First-principles data

HSE06 hybrid DFT run on PbZr2Y2Sb [Imma] (remark: doubtful) finished: mixing enthalpy with respect to P4/nmm YZrPb and P4/nmm YZrSb = -3.844 meV atom⁻¹